Calculated properties

| Compound | Symmetry | System | Functional | Remark | Result |
|---|---|---|---|---|---|
| zincblende zinc selenide | F4̄3m, No. 216 | carbon atom occupying a selenium lattice site | HSE06 | - | ZPL position for hole capture by a center of charge -2 1.24 eV; reorganisation energy λ for hole capture by a centre of charge -2 0.38 eV; average phonon energy for hole capture in charge state -2 32 meV; lower-bound Huang-Rhys factor for capture of a hole by the defect with charge -2 12.1; crossing-point barrier for nonradiative multiphonon hole capture by the center in charge state -2 0.49 eV; emission peak energy for radiative hole capture in charge state -2 0.86 eV |
| theta-TaN | P-6m2 | Mo on Ta's site | PBEsol | not checked against measurements | Ω_rel -1.7 Å^3; strain derivative of the formation energy under tensile biaxial strain in the (001) plane 47 meV/%; slope of defect formation energy vs. axial tensile strain, uniaxial stress in the [100] direction 17 meV/% |
| reaction Ru(chd)(CO)3(g) + 6 Al(C2H5)3(g) → RuAl6(s) + C6H6(g) + 9 C2H4(g) + 9 C2H6(g) + 3 CO(g) + H2(g) | - | chd: 1,3-cyclohexadiene | r²SCAN+rVV10//rev-vdW-DF2 | this method missed its lab check, putting depositions too far uphill | reaction energy (electronic) 2.00 eV; free energy of reaction, ΔG_r, at 200 °C and a partial pressure of 1 bar for each gas -8.34 eV; free energy of reaction, ΔG_r, at 300 °C and a partial pressure of 1 bar for each gas -10.32 eV; free energy of reaction, ΔG_r, at 400 °C and a partial pressure of 1 bar for each gas -12.25 eV |
| corundum (alumina) | - | lanthanum atom occupying an aluminum lattice site | HSE06 | a charge may not be stable | zero-phonon line (ZPL) for electron capture at q = +1 7.40 eV; Franck–Condon relaxation energy on electron trapping by the +1 charge state 1.54 eV; average phonon energy for electron capture in charge state +1 89 meV; lower bound on the HR factor for electron capture at charge +1 17.3; classical electron capture barrier ΔE_b (initial charge +1) 5.58 eV; emission peak energy for radiative electron capture in charge state +1 5.86 eV |
| gas-phase reaction AlH2(MeCp) → AlH + cyclo[C(CH3)CHCH2CHCH] | - | - | optB88-vdW//PBE0-D3(BJ) | the same calculation in ωB97M-V missed its lab check on main-group barriers; the saddle lies below the separated products; a bond opens before this saddle, over an unknown barrier | ΔH‡(298 K), single step 185.9 kJ/mol |
| 4H-SiC | P63mc | C on Si's site next to a vacancy of Si, 4H polytype, charge -1, spin 3/2, on the hexagonal site of Si and the quasi-cubic site of Si, about Cs symmetry, nucleus: C with 3 Si at 1.83 Å, 3.63 Å from the atom with the most spin | HSE06 | - | carbon-13 contact hyperfine coupling 46.7 MHz; axial component b of the carbon-13 hyperfine tensor (A∥ = a + 2b) 15.6 MHz; net unpaired spin inside the atomic Voronoi polyhedron 0.541 electrons; spin-up minus spin-down s occupation in the atom's PAW sphere 0.028 electrons; PAW-sphere p spin population of the atom 0.270 electrons |
| gas-phase dissociation MoO(NMe2) → MoO + NMe2 | - | - | ωB97M-V//ωB97X-D3(BJ) | not checked against measurements | BDE(0 K) 3.56 eV |
| ruthenium monosilicide | Pm3̄m, No. 221 | unsupported (111) film with a thickness of 1.09 nm, made, 13 atomic layers, both faces Si-terminated | RPBE on rescaled r²SCAN geometries | this method missed its lab check on elements' work functions | work function Φ 5.00 eV |
| gaseous CF3CH=CF2 | - | name: 1,1,3,3,3-pentafluoropropene | binary-encounter-Bethe (BEB) theory on Hartree-Fock orbitals with an ωB97M-V threshold | not checked against measurements | Maxwellian-averaged ionization rate coefficient at an electron temperature of 2 eV 5.1e-17 m³/s; Maxwellian-averaged ionization rate coefficient at an electron temperature of 3 eV 5.1e-16 m³/s; Maxwellian-averaged ionization rate coefficient at an electron temperature of 5 eV 4.5e-15 m³/s; Maxwellian-averaged ionization rate coefficient at an electron temperature of 10 eV 3.5e-14 m³/s |
| rutile-type rhodium dioxide | - | - | RPBE//rev-vdW-DF2 | not checked against measurements; open d shells are described poorly without a U | Gibbs free energy of formation at 200 °C from solid Rh and O₂ gas at 1 bar (harmonic approximation) -0.282 eV/atom; Gibbs free energy of formation at 300 °C from solid Rh and O₂ gas at 1 bar (harmonic approximation) -0.217 eV/atom; Gibbs free energy of formation at 400 °C from solid Rh and O₂ gas at 1 bar (harmonic approximation) -0.153 eV/atom |
| antipolar orthorhombic (Pbca) ZrO2 with Ti on 6.25% of the cation sites | - | clamped to the polar phase's (111) plane at +2% biaxial strain, in its own lowest orientation, one quasi-random Zr30Ti2O64 cell | r²SCAN+rVV10 | - | V per cation 34.19 Å^3; average biaxial film stress σ_f (compressive negative) 8.3 GPa |
| non-crystalline In–Ga–Zn oxide with [In]:[Ga]:[Zn] = 3:1:2 | - | O atom (bonded to 1 In, 1 Ga and 2 Zn at 1.87 to 2.20 Å) (the lower in coupling of 2 such), defect-free, quenched sample 6 | HSE06 on r²SCAN geometries | such values missed their lab check; a learned potential made the glass | ¹⁷O quadrupole coupling C_Q (eQV_zz/h) -2.20 MHz |
| rutile TiO2 | P42/mnm | Al on Ti's site next to a vacancy of O, charge +2, spin 1/2, about C1 symmetry, nucleus: Ti with 6 O at 1.86 to 2.08 Å, 4.31 Å from the atom with the most spin | r²SCAN on HSE06 geometries | - | ⁴⁷Ti quadrupolar coupling constant -14.6 MHz; net unpaired spin inside the atomic Voronoi polyhedron 0.001 electrons |
| interstitial H atom close to the interface of a-Al₂O₃ with bixbyite-type In₂O₃(001) | - | 4.9 Å into the amorphous Al2O3 from interface 2, bonded to 1 O at charge +1, bonded to 2 Al at charge -1 | HSE06 | one site in one model; shallow levels aren't counted | charge state stable throughout the bixbyite In₂O₃ bandgap 1 e |
| O₃ on fluorinated cubic bixbyite Y₂O₃(111) with F_br at 3.1 nm⁻² | - | coverage 0.52 per nm², intact | RPBE-D3//r²SCAN+rVV10 | not checked against measurements; the gap nearly closes, so it's sensitive to the cell and method | adsorption energy, defined as E(adsorbate/surface) − E(surface) − E(free adsorbate) -0.75 eV |
| subsurface interstitial H under the ferromagnetic Ni(111) surface | - | 2.1 H atoms/nm², most stable site up to 2.15 Å deep | BEEF-vdW on rescaled rev-vdW-DF2 geometries | the same calculation in rev-vdW-DF2 missed its lab check on pure metals | incorporation energy of H with μ_H = ½ E(H₂) (gas-phase molecule, negative if exothermic) 0.33 eV; E − E(H on surface) 0.66 eV |
| the gas-phase reaction Al(CH3CH(CH2)CH3)2(CH2CHCH2) → Al(CH3CH(CH2)CH3)(CH2CHCH2)(CH3CHCH2) + CH3 | - | - | ωB97M(2)//PBE0-D3(BJ) | not checked against measurements | molar reaction enthalpy at 298 K 331.1 kJ/mol |
| gallium-doped tetragonal Hf₀.₅Zr₀.₅O₂ (space group P42/nmc) with Ga on 6.25% of its cation sites and compensating vacancies on 1.56% of its O sites | - | clamped to the polar phase's (001) plane at -3% biaxial strain, in its own lowest orientation, one quasi-random Hf15Zr15Ga2O63 cell | r²SCAN+rVV10 | this method missed its lab check | average clamped static dielectric constant 42.5; static ε_zz at fixed strain (z along both the film normal and the fourfold axis) 17.7; lowest eigenvalue of the clamped static dielectric tensor 17.7; ε_2^S (static, ε_1^S ≤ ε_2^S ≤ ε_3^S, principal values) 44.8; greatest principal value of the static relative permittivity tensor at zero strain change 64.9 |
| reaction NbF₂Cl₂(g) + e⁻ → NbF₂Cl⁺(g) + Cl(g) + 2e⁻ | - | - | r²SCAN-D4//ωB97X-D3(BJ) | not checked against measurements | thermochemical threshold at 0 K 12.41 eV |
| a-InGaZnO₄ obtained at a quenching rate of 270 K ps⁻¹ | - | In atom (with a share of the trapped electrons; neighbours O at 2.04, 2.14, 2.32 and 2.46 Å; nearest metal In at 2.84 Å; 3.39 Å from the defect) at interstitial H (charge -1; as a hydroxyl; nearest metals Ga at 2.3 Å, Ga at 2.3 Å, Zn at 2.4 Å, Zn at 2.5 Å and In at 3.2 Å) | HSE06 on r²SCAN geometries | such values missed their lab check, which had only other elements; a learned potential made the glass; metals trap two of the electrons, and in HSE06 such forms are almost never as stable as charge +1; includes a lasting rearrangement of the glass | nuclear quadrupole interaction constant C_Q(¹¹⁵In) -352 MHz; EFG tensor asymmetry 0.80 |
| an adlayer of atomic F on Si-terminated CoSi2(111) | - | 1.12 nm² cell | optB88-vdW//rev-vdW-DF2 | not checked against measurements; the surface itself rearranges; lies above a mixture of thinner and denser layers in rev-vdW-DF2; the thin slab's top layer has slid | mean energy of formation per adsorbate from F₂(g) at 9.0 per nm² -3.94 eV; mean energy of formation per adsorbate from F₂(g) at 9.9 per nm² -3.89 eV; mean energy of formation per adsorbate from F₂(g) at 11.7 per nm² -3.84 eV |
| Pd8Al21 | I41/a | - | rev-vdW-DF2 | - | nearest-neighbour Al-Al distance 2.679 Å; shortest aluminum-palladium distance 2.541 Å |
| gas-phase reaction WF5(NHMe) → WF5 + NHMe | - | - | a collision-limit estimate on ωB97M(2)//PBE0-D3(BJ) | not checked against measurements | upper bound on log10(k∞/s⁻¹) at 200 °C -15.9; upper bound on log10(k∞/s⁻¹) at 300 °C -9.6; upper bound on log10(k∞/s⁻¹) at 400 °C -5.2 |
| the reaction 3 IrCl(CO)3(g) + 13/2 SiH4(g) → Ir3Si5(s) + 3/2 SiCl2(g) + 9 CO(g) + 13 H2(g) | - | - | rev-vdW-DF2 | this method missed its lab check, putting depositions too far uphill | reaction energy (electronic) -0.31 eV; free energy of reaction, ΔG_r, at 200 °C and a partial pressure of 1 bar for each gas -9.15 eV; free energy of reaction, ΔG_r, at 300 °C and a partial pressure of 1 bar for each gas -10.80 eV; free energy of reaction, ΔG_r, at 400 °C and a partial pressure of 1 bar for each gas -12.47 eV |
| the product complex of the gas-phase ligand exchange AlH(CH3)2 + SiH2I2 → Al(CH3)2I + SiH3I | - | singlet | r²SCAN-D4//ωB97X-D3(BJ) | not checked against measurements | relative enthalpy at 298 K (vs. separated reactants) -114.5 kJ/mol |
| non-crystalline In–Ga–Zn oxide with [In]:[Ga]:[Zn] = 5:1:3 | - | O atom (neighbours Ga at 1.86 Å (which has 4 O), Zn at 1.98 Å (4 O), In at 2.19 Å (6 O), In at 2.21 Å (5 O); 3.99 Å from the defect) at an O vacancy (charge 0; the missing O was bonded to 3 In and 1 Zn; nearest metals In at 1.7 Å, In at 1.9 Å, Zn at 2.2 Å, In at 2.7 Å and In at 3.5 Å) | LAK with a full core hole on r²SCAN geometries | such values missed their lab check; a learned potential made the glass | defect-induced shift of the same atom's O K-edge onset 0.14 eV; O K-edge XAS centroid shift vs. the same atom in the defect-free structure -0.24 eV |
| non-crystalline In–Ga–Zn oxide with [In]:[Ga]:[Zn] = 1:1:4 | - | Zn atom (with a share of the trapped electrons; neighbours O at 2.04, 2.07 and 2.11 Å; nearest metal Zn at 2.67 Å; 1.57 Å from the defect) at an O vacancy holding one H (charge -1; as H on metal; the missing O was bonded to 1 Ga and 2 Zn; nearest metals Zn at 1.6 Å, Zn at 1.7 Å, Zn at 2.1 Å, Zn at 2.2 Å and Zn at 3.3 Å) | LAK ΔSCF on r²SCAN geometries | not checked against measurements; a learned potential made the glass; it may ionize in a larger cell; metals trap two of the electrons, and in HSE06 such forms are almost never as stable as charge +1; includes a lasting rearrangement of the glass; without the cell's charged background, about 0.2 eV higher per unit of positive charge | ΔE_B(Zn 2p) with respect to the pristine-film Zn average -0.03 eV |
| zinc-blende SiGe | F-43m | vacancy of Si, an ordered alloy, charge -3, spin 1/2, about C2v symmetry, nucleus: Si with 4 Ge at 2.41 to 2.47 Å, 2.47 Å from the atom with the most spin, mean of 2 alike | PBEsol on HSE06 geometries | the isotropic part lacks core polarization | ²⁹Si isotropic hyperfine coupling constant -35.9 MHz; A_dip(²⁹Si) (A∥ = A_iso + 2A_dip) -5.61 MHz |
| F on O's site in a stack of amorphous Al2O3 between TaN(001) electrodes | - | 2.0 Å from the electrode's outer plane at interface 1, at a site bonded to 2 Al + 1 Ta, 8.0×10¹³ per cm² | LAK | one site in one model; not checked against measurements | formation energy with E_F at the electrode Fermi level, relative to F₂ and O₂ molecules 0.75 eV |
| a bilayer of α-In2Se3-type In2S3 (fourfold side down) on α-In2Se3-type In2S3 (fourfold side up) sliding from AcBbA BaAcB to AcBbA CbBaC stacking | - | sites lettered from the bottom, anions in capitals | r²SCAN+rVV10 | not checked against measurements; a layer's own planes slip at some shifts, so it may keep its form only by symmetry | in-plane lattice parameter a constrained to the monolayer value 3.868 Å; interlayer binding energy (in AcBbA BaAcB stacking) 15.58 meV/Å²; peak interlayer shear stress (out of AcBbA BaAcB stacking) 368 MPa |
| the aqueous cleavage of the Si-Si bond of SiH2(OH)-Si(SiH3)(GeH3)2 (a cluster model of SiGe) by F⁻ | - | 3 further explicit waters, etchant at 1 mol/L, associative path | LC-ωPBE-D3(BJ)/SMD//B3LYP-D4 | this method missed its lab check; the change with temperature is unreliable | log10 of the reaction rate per bond in 1/s from the Eyring equation at 80 °C with 1 M etchant 0.6 |
| atomic Si adsorbed on Al-terminated θ-CuAl2(001) | - | - | r²SCAN+rVV10//rev-vdW-DF2 | the same calculation in rev-vdW-DF2 missed its lab check | formation energy (reference species: SiH₄(g), H₂(g)) -0.39 eV |